DFT results

SCAN run on AlB2-type ZrB2 (P6/mmm), neutral B vacancy, 24-atom cell, B-rich (remark: doubtful: it includes the strain energy of another functional's geometry) finished: E_f = 3.9 eV